crystal; symmetry; theory; result
Al3CrSc2; P63/mmc; r²SCAN + spin-orbit coupling; "orbital magnetic moment of scandium with spins along c 0.001 μB; orbital magnetic moment of chromium with spins along c -0.014 μB; Sc orbital magnetic moment (spin quantization axis along a) 0.002 μB; Cr orbital magnetic moment (spin quantization axis along a) -0.011 μB"
ZnRuCoY2; Imm2; r²SCAN + spin-orbit coupling; "Y orbital magnetic moment (spin quantization axis along a) 0.002 μB; Ru orbital magnetic moment (spin quantization axis along a) 0.027 μB; Y orbital magnetic moment (spin quantization axis along b) -0.003 μB; Ru orbital magnetic moment (spin quantization axis along b) 0.027 μB"
ZrMn2; R-3m; r²SCAN + spin-orbit coupling; "orbital magnetic moment of zirconium with spins along c -0.014 μB; Zr orbital magnetic moment (spin quantization axis along a) -0.021 μB"
IrRuBa2O6; R-3m; r²SCAN + spin-orbit coupling; orbital magnetic moment of ruthenium with spins along c 0.018 μB